We ran DFT (r2SCAN) on FeCo5 [C2/m] and found that its bulk modulus is 205 GPa.
We ran DFT (r2SCAN) on Sr2Pt3Sn [R-3m] and found that its bulk modulus is 105 GPa.
We ran DFT (r2SCAN) on CaLaSi [Pnma] and found that its bulk modulus is 49 GPa.
When SrF3 [Cmcm] is calculated with DFT (r2SCAN), the bulk modulus is 64 GPa.